Simulation summary

According to r2SCAN, the Cu-Au compound Cu$_{5}$Au (Cmmm, orthorhombic) has an elastic shear modulus of 50 GPa and an elastic modulus of 137 GPa.

According to r²SCAN with HSE06 band edges, the NiGa/AlAs(110) interface (remark: this method failed a lab check: a barrier's change between two contacts on one III–V crystal; this method failed a lab check: a barrier's change between two nitrides or other such compounds on Si or Ge) has an n-type barrier height of 0.720 eV and a p-type barrier height of 1.27 eV.

At the r²SCAN+rVV10 level, P-3m1 Ta2C(0001) on R-3m B6As(01-12) (remark: this method failed a lab check: work of separation) shows a separation work of 4.59 J/m2.

According to r²SCAN+rVV10 with HSE06 band edges, a film of hexagonal Ru(0001) on hexagonal MoTe$_{2}$(0001) (remark: this method failed a lab check: a barrier's change between two metals on one substrate) has an n-type barrier height of 0.466 eV and a p-type barrier height of 0.743 eV.

According to r²SCAN+rVV10, the hexagonal Zr(0001)/rhombohedral B(10$\bar{1}$1) interface has a shortest nearest-neighbour distance across the interface of 2.24 Å and an interface dipole potential step ΔV of 0.0236 eV.

At the r²SCAN+rVV10 with HSE06 band edges level, a film of cubic TiN(100) on tetragonal BaZrN$_{2}$(001), fit 2 (remark: this method failed a lab check: a barrier's change between two metals on one substrate) shows an n-type barrier height of 1.15 eV and a p-type barrier height of 0.838 eV.

According to r²SCAN+rVV10, the face-centered cubic Al(100)/stannite-type Cu$_{2}$CdGeTe$_{4}$(001) interface has a shortest nearest-neighbour distance across the interface of 2.51 Å and an interface dipole potential step ΔV of -0.182 eV.

According to r²SCAN+rVV10, P21/m ZrSe3(101) on Pnnm InS(100) has a separation work of 0.232 J/m2, a shortest nearest-neighbour distance across the interface of 2.62 Å and an interface dipole potential step ΔV of -0.801 eV.

At the r²SCAN+rVV10 level, the tetragonal InGaP$_{2}$(001) [zincblende (100)]/cubic MnSe(100) interface shows a separation work of 1.01 J/m2, a shortest nearest-neighbour distance across the interface of 2.63 Å and an interface dipole potential step ΔV of 0.328 eV.

At the r²SCAN+rVV10 level, the cubic CoSi(100)/tetragonal Mo$_{5}$Si$_{3}$(100) interface shows a separation work of 4.26 J/m2, a shortest nearest-neighbour distance across the interface of 2.29 Å and a V$_{CPD}$ of 0.278 eV.

At the r²SCAN+rVV10 level, the Y$_{2}$O$_{3}$(110) (bixbyite type)/Rh(001) interface shows an interface distance d$_{int}$ of 2.22 Å.

At the r²SCAN+rVV10 level, Pm-3m RuAl(100) on P6/mmm HfB2(10-11) shows a separation work of 5.64 J/m2, a shortest nearest-neighbour distance across the interface of 2.04 Å and a V$_{CPD}$ of 0.154 eV.

According to r²SCAN+rVV10 with HSE06 band edges, cubic SrSe(100)/cubic ZnS(100) has a valence band discontinuity ΔE$_{v}$ (positive if higher in the film) of 0.252 eV and a conduction band discontinuity ΔE$_{c}$ (positive if higher in the film) of -0.213 eV.

According to r²SCAN+rVV10, the tetragonal InBi(001)/cubic antiperovskite Ca$_{3}$PN(100) interface has a shortest nearest-neighbour distance across the interface of 2.22 Å and an interface dipole potential step ΔV of 1.78 eV.

According to r²SCAN+rVV10 with HSE06 band edges, the MoTe$_{2}$/HfSe$_{2}$ vdW heterojunction (remark: this method failed a lab check: barrier for holes) has a valence band discontinuity ΔE$_{v}$ (positive if higher in the bottom layer) of -0.715 eV.

According to r²SCAN+rVV10, W(110) on AlF3(11−20) (rhombohedral trifluoride structure) has an interface distance d$_{int}$ of 2.04 Å.

According to r²SCAN+rVV10 with HSE06 band edges, NaCl-type KH(100)/cubic InP(110) has a valence band discontinuity ΔE$_{v}$ (positive if higher in the film) of -2.95 eV and a conduction band discontinuity ΔE$_{c}$ (positive if higher in the film) of 0.171 eV.

According to r²SCAN+rVV10 with HSE06 band edges, orthorhombic PdP$_{2}$O$_{6}$(210)/cubic Ge(100) has a valence band discontinuity ΔE$_{v}$ (positive if higher in the film) of -1.81 eV and a conduction band discontinuity ΔE$_{c}$ (positive if higher in the film) of 1.47 eV.

According to r²SCAN+rVV10 with HSE06 band edges, cubic RuSi(100)/cubic RbH(100) has a valence band discontinuity ΔE$_{v}$ (positive if higher in the film) of 3.08 eV and a conduction band discontinuity ΔE$_{c}$ (positive if higher in the film) of -0.122 eV.

According to r²SCAN+rVV10 with HSE06 band edges, F-43m BeTe(111)A on P63/mmc InSe(0001), fit 2 has a valence band discontinuity ΔE$_{v}$ (positive if higher in the film) of 1.31 eV and a conduction band discontinuity ΔE$_{c}$ (positive if higher in the film) of 2.57 eV.

At the r²SCAN+rVV10 level, brenkite (Ca$_{2}$(CO$_{3}$)F$_{2}$) shows a density ρ of 3.23 g cm⁻³, an energy relative to the most stable decomposition products of 7 meV/atom and a cohesive energy E$_{c}$ of 5.96 eV atom⁻¹. Experiment gives it a density of 3.126 g/cm³ (brenkite, X-ray cell).

According to r²SCAN+rVV10, the hexagonal Ru(10$\bar{1}$0)/TiSi$_{2}$(001) (Cmcm) interface has a separation work of 5.12 J/m2, a shortest nearest-neighbour distance across the interface of 2.31 Å and a V$_{CPD}$ of 0.279 eV.

At the r²SCAN+rVV10 with HSE06 band edges level, a film of cubic Laves phase YRh$_{2}$(110) on monoclinic Ba$_{2}$TiO$_{4}$(10$\bar{1}$) (remark: this method failed a lab check: a barrier's change between two metals on one substrate) shows an n-type barrier height of 1.88 eV and a p-type barrier height of 3.88 eV.

According to r²SCAN+rVV10, the ε-Ni$_{3}$N(0001)/cubic CsPbCl$_{3}$(100) interface has a shortest nearest-neighbour distance across the interface of 2.24 Å and an interface dipole potential step ΔV of 1.02 eV.